Within r2SCAN+rVV10, SiF4 on a suspended single layer of MoS2 (undissociated, 0.72 molecules/nm²) is found to have a surface deformation energy of 0.00 eV, a deformation energy of the adsorbate of 0.00 eV, an interaction term of the adsorption energy, with adsorbate and surface in their deformed geometries of -0.25 eV, a non-local van der Waals contribution to the adsorption energy of -0.17 eV, an adsorption ΔZPE of 0.01 eV and a highest adsorbate harmonic frequency of 1018 cm^-1.

the gas-phase ion-pair formation e⁻ + tBu-amd → CH3C(N)NC(CH3)3⁻ + tBu⁺ + e⁻ (parent molecule: the neutral radical of the N,N'-di-tert-butylacetamidinato ligand) was studied in PBE0-D3(BJ)//ωB97X-D3(BJ) (remark: not checked against measurements), where its thermochemical threshold Eth(0 K) equals 7.58 eV.

The reaction O-H* + HfCp2Me2 → O-Hf(C5H5)2Me* + CH4 (HfCp2Me2 = bis(cyclopentadienyl)dimethylhafnium) at a full inhibitor layer of acetylacetone (enol) (bound by Hacac + OH* → C5H7O2* + H2O; 3.3 per nm²), less one molecule per cell, on OH-terminated amorphous HfO2 (6.7 OH nm⁻²) (at a gas pressure of 10 Pa, in a 1.19 nm² simulation cell) was studied in transition-state theory on rev-vdW-DF2//r2SCAN+rVV10 (remark: not checked against measurements; a higher saddle may lie on the way; a spectator ligand has slipped on or left its metal; an unconfirmed saddle; one patch of a glass that a learned potential made; with estimated vibrations), where its log10(k/s⁻¹) from the adsorbed state at 250 °C equals -14.1.

A recoiling Mg atom in MgO in Fm-3m (bonded to 6 O, 184-atom cell at 0 K, kicked along [-0.1 0.11 -1], 8° from pointing at a bonded neighbour, on a line that passes 0.3 Å from the O atom 2.1 Å ahead) was studied in r2SCAN molecular dynamics, where its peak displacement of the struck atom (11.9 eV recoil) equals 0.95 Å, its peak displacement of the struck atom (17.2 eV recoil) equals 1.08 Å, its peak displacement of the struck atom (24.8 eV recoil) equals 1.23 Å, its peak displacement of the struck atom (35.7 eV recoil) equals 1.44 Å, its peak displacement of the struck atom (42.8 eV recoil) equals 1.59 Å and its peak displacement of the struck atom (51.4 eV recoil) equals 1.78 Å.

the gas-phase reaction Ru(EtCp)2 + Si(NH2)4 → Ru(NHSi(NH2)3)(EtCp) + EtCpH (second reactant: a molecular model of an amino group; surface modeled: silicon nitride; EtCpH: 1-ethylcyclopentadiene) was studied in ωB97M-V//ωB97X-D3(BJ) (remark: another of the model's groups binds in the highest saddle, which may lie too low), where its Eckart tunneling coefficient of the highest-lying transition state at 100 °C equals 1, its Eckart tunneling coefficient of the highest-lying transition state at 200 °C equals 1, its Eckart tunneling coefficient of the highest-lying transition state at 300 °C equals 1 and its Eckart tunneling coefficient of the highest-lying transition state at 400 °C equals 1.

F⁻-mediated splitting of SiH2(OH)-GeH3 (SiGe model cluster) at its Si–Ge bond under aqueous conditions (3 additional explicit water molecules, 1 M etchant, associative mechanism) was studied in LC-ωPBE-D3(BJ)/SMD//B3LYP-D4 (remark: this method missed its lab check; rough, as its top isn't a saddle; ωB97M-V's barriers for Ge and SiGe are far above those from measured etch rates), where its largest free energy barrier at 25 °C measured from the reactants or any preceding minimum equals 59.1 kJ/mol and its log₁₀(k_TST/s⁻¹) per bond (25 °C, [etchant] = 1 M) equals 2.4.

the aqueous cleavage of the Si-O bond of Si(CH2SiH3)(OH)2-OSiH3 (a cluster model of a low-k film or a silane's monolayer) by acid hydrolysis with H3O⁺ (3 additional explicit water molecules, 1 M etchant, associative mechanism) was studied in ωB97M-V/SMD//B3LYP-D4 (remark: this method missed its lab check; probably too high, as the hydronium must stay beside the bond), where its ΔG of the reactant complex vs. separated reactants (25 °C) equals 33.6 kJ/mol, its first transition-state free energy with respect to infinitely separated reactants (silicon–oxygen bond formation and hydrogen transfer, 25 °C) equals 98.5 kJ/mol, its G(adduct intermediate) − G(separated reactants) at 25 °C equals 80.0 kJ/mol, its ΔG(separated reactants → TS2) for Si–O bond cleavage with transfer of hydrogen at 25 °C equals 90.9 kJ/mol and its ΔGPC relative to isolated reactants (T = 25 °C) equals 51.4 kJ/mol.

an antipolar o-ZrO2 (100) film (Pbca, freestanding, 6 cation layers thick) (indices w.r.t. 10.1×5.3×5.1 Å cell, O swapped for 2 F on both sides, 1× per side per 27 Å²) was studied in r2SCAN+rVV10 (remark: not checked against measurements; the k-mesh can miss a band edge), where its depth of the bulk conduction band minimum below the mean vacuum level of the two faces equals 4.64 eV.

the aqueous cleavage of the Si-N bond of SiCl(OH)2-NHSiH3 (a cluster model of nitride with leftover Cl) by HF (3 additional explicit water molecules, 1 M etchant, associative mechanism) was studied in r2SCAN-D4/SMD//B3LYP-D4 (remark: this method missed its lab check; the change with temperature is unreliable; ωB97M-V's Si-N barriers are far below those from measured etch rates), where its log₁₀(k_TST/s⁻¹) per bond (80 °C, [etchant] = 1 M) equals 5.6.

Within PBE0-D3(BJ)//ωB97X-D3(BJ), gaseous P(CF3)2 (name: bis(trifluoromethyl)phosphorus) (remark: not checked against measurements) is found to have a first vertical ionization energy of 10.77 eV, an AIE (cation rearranges) of 8.58 eV, a vertical first electron affinity of 2.40 eV, an adiabatic electron affinity (EA_a) of 2.65 eV and an anion VDE of 2.92 eV.

the gas-phase dissociation NbF5(NH3) → NbF4(NH3) + F was studied in B2GP-PLYP-D3(BJ)//ωB97X-D3(BJ) (remark: not checked against measurements), where its dissociation energy at 0 K equals 5.47 eV.

InSb in F-43m, cubic (under uniaxial tension along [100], all other stress components relaxed) was studied in RPBE, where its true stress σ at a tensile strain of 30% equals 7.85 GPa and its true stress σ at a tensile strain of 32.5% equals 7.63 GPa.

interstitial H near the interface of amorphous HfO2 on amorphous In2O3 (5.4 Å into the amorphous HfO2 from interface 2, bonded to 1 O at charge +1, bonded to 2 Hf at charge -1) was studied in r2SCAN (remark: one site in one model; the same calculation in HSE06 missed its lab check), where its effective U for charge state 0 equals -3.83 eV.

the O-site N dopant in amorphous InGaZnO (In/Ga/Zn = 2/1/1) (on the site of a host O formerly bound to In (2.10 Å), In (2.17 Å), In (2.19 Å) and In (2.38 Å)) was studied in HSE06 (remark: a learned potential made the glass; not checked against measurements, and a related check on crystals missed; a single hole may be bound too weakly; one site in one model; includes a lasting rearrangement of the glass), where its donor ionization energy (1+/0) equals 0.98 eV and its transition level ε(1+/0) measured from the VBM equals 1.48 eV.

Within HSE06 ΔSCF on r2SCAN+rVV10 geometries, a Cl atom (in Cl3Si; bonded to Si; one of 3 alike) of reacted SiCl4 (split into Cl3Si (on As) and Cl (on Ga)) on bare GaAs(110) (coverage 0.74 per nm²) (remark: not checked against measurements; other products may be lower) is found to have a chemical shift ΔEb of the chlorine 2p3/2 binding energy relative to chlorine bonded to silicon in SiCl4 vapour of -1.73 eV.

Within PBEsol, Al randomly substituted for Os in Al3Os2 in I4/mmm, tetragonal (15% of Os sites, equivalent to 6.0 per 100 total lattice sites) is found to have an electronic density of states at the Fermi energy, N(EF) of 0.30 states/(eV atom).

An O atom (neighbours Ga at 1.82 Å (which has 4 O), Zn at 1.94 Å (4 O), In at 2.07 Å (4 O); 3.28 Å from the defect) at an O vacancy (charge +1; the missing O was bonded to 2 In and 1 Ga; nearest metals Ga at 1.9 Å, In at 1.9 Å, In at 2.5 Å, Zn at 3.2 Å and In at 3.5 Å) in amorphous InGaZnO4 of low density (5.53 g/cm³) was studied in HSE06 on r2SCAN geometries (remark: a learned potential made the glass; this form is never the stable one in HSE06), where its s-orbital spin population in the atom's PAW sphere equals 0.004 electrons and its p-orbital spin population in the atom's PAW sphere equals 0.044 electrons.

CH3C(CH)NCHCHNC(CH)CH3 adsorbed on the Al/Ni-terminated NiAl(110) surface was studied in RPBE//rev-vdW-DF2 (remark: the same calculation in rev-vdW-DF2 missed its lab check), where its formation energy (gas-phase references: CH4, NH3, H2) equals 11.85 eV.

A Si atom (in H9NSi3; bonded to 4 H and N, and to N of the surface) of reacted trisilylamine (rearranged) on clean TiN(100) (adsorbed at a surface density of 0.86 × 10¹⁴ per cm²) was studied in RPBE ΔSCF on r2SCAN+rVV10 geometries (remark: its lab check passed, but had no case like this; other products may be lower), where its Si 2p3/2 BE (vs. EF, one-point calibration to experiment) equals 101.37 eV.

Within RPBE//rev-vdW-DF2, the cyclic fragment cyclo[CCH2CHCHCHCHCHCH] adsorbed on the θ-CuAl2(001) surface with Al termination (remark: the same calculation in rev-vdW-DF2 missed its lab check) is found to have a formation energy referenced to gas-phase CH4 and H2 of 10.84 eV.

Within LAK on r2SCAN geometries, a Zn atom (bonded to 5 O at 1.90 to 2.49 Å) in amorphous In-Ga-Zn oxide (In:Ga:Zn = 1:2:1) (defect-free, quenched sample 1) (remark: such values missed their lab check; a learned potential made the glass) is found to have a nuclear quadrupole coupling constant C_Q of ⁶⁷Zn of -28.4 MHz.

A C atom (in C9H24NO3Si, which has no bond to the surface; bonded to 2 H, C and Si) of reacted (3-aminopropyl)triethoxysilane (turned into C9H24NO3Si (with H from the slab, with no bond to the surface)) on Ru(0001) fully covered with fcc-site H (adsorbed at a surface density of 0.63 × 10¹⁴ per cm²) was studied in r2SCAN+rVV10 (remark: other products may be lower), where its shortest C–H bond equals 1.09 Å, its largest bonded C–H distance equals 1.10 Å, its r(C-C) equals 1.54 Å, its length of the C–Si bond equals 1.86 Å and its z coordinate relative to the highest non-hydrogen atom of the slab without adsorbate equals 4.1 Å.

Within r2SCAN+rVV10, polar orthorhombic (Pca21) ZrO2 with Mg on 3.12% of the cation sites and compensating vacancies on 1.56% of the O sites ((001) film at +3% biaxial strain, one quasi-random Zr31MgO63 cell) (remark: not checked against measurements) is found to have a lattice parameter a of 5.419 Å, a lattice parameter b of 5.210 Å and a cell parameter c of 5.014 Å.

the gas-phase reaction Li(dmap) → Li + dmap (dmap: 1-dimethylamino-2-propoxo) was studied in r2SCAN-D4//PBE0-D3(BJ) (remark: not checked against measurements), where its bond strength as the dissociation enthalpy at T = 298 K equals 371.7 kJ/mol.

Mn on Mo's site at the 1/2⟨111⟩ 71° mixed dislocation in Mo in Im-3m (Burgers vector 1/2⟨111⟩, line along ⟨111⟩, glide plane (110), one defect per 8.1 Å of line) was studied in PBEsol, where its nearest-neighbor distance of Mn at the dislocation core equals 2.35 Å, its Löwdin charge on Mn at the dislocation core equals 0.29 e, its separation between the most favourable binding site and the centre of the dislocation core equals 1.3 Å and its percentage excess in Voronoi volume at its preferred site in the pristine core equals -3.4 %.

Within r2SCAN, a Zn atom (neighbours O at 1.88, 1.95, 1.96 and 2.27 Å; nearest metal Ga at 2.94 Å; 4.4 Å from the defect) at an O vacancy (charge +1; the missing O was bonded to 3 Ga; nearest metals Ga at 1.7 Å, Ga at 1.9 Å, Ga at 2.2 Å, Ga at 3.4 Å and Ga at 3.5 Å) in amorphous In-Ga-Zn oxide (In:Ga:Zn = 1:3:2) (remark: a learned potential made the glass; this form is never the stable one in HSE06) is found to have a s-orbital spin population in the atom's PAW sphere of 0.001 electrons, a p-orbital spin population in the atom's PAW sphere of 0.001 electrons and a d-projected spin population within the atomic PAW sphere of 0.002 electrons.

In experiments on AgZn (Pm-3m), a = 3.16 Å (β', B2, medium-temperature phase). β′-AgZn was studied in r2SCAN, where its lattice parameter a equals 3.1412 Å.

Within BEEF-vdW on rescaled rev-vdW-DF2 geometries, Cl_Ni in the outermost plane of δ-Ni2Si(100) (Ni termination) (cell edges b₀ < a₀ < c₀, Cl sits off the site in the optimized structure) (remark: the same calculation in rev-vdW-DF2 missed its lab check on pure metals; metastable, as the impurity lies lower away from the site; reference state: metastable, as a structure with a displaced host atom lies lower) is found to have a ΔE_seg (this site minus the equivalent site at 4.4 Å depth) of -5.59 eV.

Within rev-vdW-DF2, the reaction Mo(NH2)(Cp)* → MoCp(NH)* + H* on Mo/N-terminated β-Mo2N(001) (remark: this method missed its lab check) is found to have an ETS − EIS, with the adsorbed reactant as initial state of 0.96 eV.

the Si-terminated C49-TiSi2(021) slab (cell edges a < c < b) with adsorbed SiF2 was studied in detailed balance with unit sticking on r2SCAN+rVV10//rev-vdW-DF2 (remark: the same calculation in rev-vdW-DF2 missed its lab check on binding energies), where its log₁₀ of the desorption rate coefficient in s⁻¹ at 200 °C equals -7.7, its log₁₀ of the desorption rate coefficient in s⁻¹ at 300 °C equals -3.4 and its log₁₀ of the desorption rate coefficient in s⁻¹ at 400 °C equals -0.5.

Within vdW-DF2, toluene adsorbed on bare Cu(111) (coverage 1.14 per nm², intact) (remark: the same calculation in r2SCAN+rVV10 missed its lab check) is found to have an adsorption energy (negative if bound) of -0.53 eV.

tetragonal (P42/nmc) HfO2 with Nb on 3.12% of the cation sites and N on 1.56% of the anion sites (stress-free, one quasi-random Hf31NbO63N cell) was studied in PBEsol (remark: not checked against measurements), where its ε∞ (mean) equals 5.28.